DFT results

1. bare Cu(111) surface, tricarbonyl(trimethylenemethane)ruthenium adsorbed on a full inhibitor layer of 1-hexene (bound by BuCHCH2 → C6H11* + ½ H2; 2.7 per nm²), surface cell area 1.48 nm²: r2SCAN+rVV10 (remark: not checked against measurements) molecular E_ads, negative for exothermic adsorption -0.75 eV
2. bare W(110) surface, triisobutylaluminium adsorbed on a full inhibitor layer of aniline (bound by aniline → C6H6N* + ½ H2; 2.7 per nm²), less one molecule per cell,, surface cell area 1.48 nm²: rev-vdW-DF2//r2SCAN+rVV10 (remark: not checked against measurements) molecular E_ads, negative for exothermic adsorption -1.56 eV
3. a-SiO2 with an OH site density of 4.1 sites/nm², MoCl5 adsorbed on a full inhibitor layer of octylphosphonic acid (bound by OctPO3H2 + OH* → PC8H18O3* + H2O; 4.1 per nm²), less one molecule per cell,, surface cell area 1.45 nm²: r2SCAN+rVV10 (remark: not checked against measurements; one patch of a glass that a learned potential made; the reference layer relaxed to a lower form; the slab has a lower form) molecular E_ads, negative for exothermic adsorption -0.77 eV
4. bare Mo(110), Si(NCO)4 adsorbed on a full inhibitor layer of aniline (bound by aniline → C6H6N* + ½ H2; 2.6 per nm²), 1.54 nm² cell: r2SCAN+rVV10 (remark: not checked against measurements) molecular E_ads, negative for exothermic adsorption -0.79 eV
5. bare TiN(100), GaCl3 adsorbed on a full inhibitor layer of aniline (bound by aniline → C6H6N* + ½ H2; 4.5 per nm²), less one molecule per cell,, 1.78 nm² cell: optB88-vdW//r2SCAN+rVV10 (remark: not checked against measurements) molecular E_ads, negative for exothermic adsorption -1.75 eV
6. distorted cubic TaN(100), bare, tetraisopropoxohafnium adsorbed, surface cell area 1.54 nm²: RPBE//r2SCAN+rVV10 (remark: not checked against measurements; a structure isn't fully relaxed; its electronic state is in doubt; the ideal slab's distortion is peculiar to this cell) molecular E_ads, negative for exothermic adsorption -0.57 eV
7. a-Al2O3 with an OH site density of 7.2 sites/nm², MoO2Cl2 adsorbed on a full inhibitor layer of pinacolborane (bound by HBpin + H* → BC6H12O2* + H2; 2.7 per nm²), less one molecule per cell,, surface cell area 1.11 nm²: ωB97M-V//r2SCAN+rVV10 (remark: not checked against measurements; includes a rearrangement of the surface; one patch of a glass that a learned potential made; the slab has a lower form) molecular E_ads, negative for exothermic adsorption -1.58 eV
8. clean a-HfO2 surface, bis(ethylcyclopentadienyl)ruthenium adsorbed, surface cell area 1.19 nm²: r2SCAN+rVV10 (remark: crowded by its periodic images; one patch of a glass that a learned potential made) molecular E_ads, negative for exothermic adsorption -1.51 eV
9. clean NiAl (110) facet, tetrakis(dimethylamido)hafnium adsorbed on a full inhibitor layer of butanethiol (bound by BuSH → C4H9S* + ½ H2; 6.5 per nm²), surface cell area 0.92 nm²: r2SCAN+rVV10 (remark: not checked against measurements; crowded by its periodic images) molecular E_ads, negative for exothermic adsorption -0.62 eV
10. amorphous WO3 with 4.1 OH per nm² (a model of tungsten's native oxide), MoCl5 adsorbed on a full inhibitor layer of acetic acid (bound by AcOH + OH* → C2H3O2* + H2O; 3.4 per nm²), less one molecule per cell,, 1.46 nm² cell: rev-vdW-DF2//r2SCAN+rVV10 (remark: not checked against measurements; one patch of a glass that a learned potential made) molecular E_ads, negative for exothermic adsorption -0.94 eV
11. amorphous Si3N4 with 4.3 F and 4.3 NH per nm², bis(cyclopentadienyl)ruthenium adsorbed, 1.16 nm² cell: HSE06-D3(BJ)//r2SCAN+rVV10 (remark: not checked against measurements; one patch of a glass that a learned potential made; the slab has a lower form) molecular E_ads, negative for exothermic adsorption -0.78 eV
12. Ru(0001), with a quarter layer of O in hcp hollows (2×2), MoCl5 adsorbed, 1.01 nm² cell: optB88-vdW//r2SCAN+rVV10 (remark: not checked against measurements) molecular E_ads, negative for exothermic adsorption -3.58 eV
13. AlN(0001), with NH2 on three in four of the top Al atoms and NH3 on the rest, carrying the product of N-H* + RuCp2 → N-Ru(C5H5)* + CpH, H2 adsorbed, surface cell area 1.00 nm²: HSE06-D3(BJ)//r2SCAN+rVV10 (remark: not checked against measurements; the polar slab has an unscreened field; the reference surface relaxed to a lower form) molecular E_ads, negative for exothermic adsorption -0.09 eV
14. wurtzite-type CoO(0001) surface with a bridging OH coverage of 5.7 nm⁻² (model of the native oxide of Co), HfCl4 adsorbed on a full inhibitor layer of 3-hexyne (bound by hexyne + H* → C6H11*; 2.8 per nm²), surface cell area 1.40 nm²: rev-vdW-DF2//r2SCAN+rVV10 (remark: not checked against measurements; this method nearly closes the oxide's gap) molecular E_ads, negative for exothermic adsorption -0.31 eV
15. H/4H-SiC(0001) (one H on every first-layer Si), tricarbonyl(2,3-dimethylbutadiene)ruthenium adsorbed, surface cell area 0.98 nm²: rev-vdW-DF2//r2SCAN+rVV10 (remark: not checked against measurements; on the hexagonally stacked one of this polytype's two terraces) molecular E_ads, negative for exothermic adsorption -0.42 eV
16. pristine W-terminated WC(0001) surface, Mo(CO)6 adsorbed, surface cell area 0.88 nm²: optB88-vdW//r2SCAN+rVV10 (remark: not checked against measurements) molecular E_ads, negative for exothermic adsorption -4.43 eV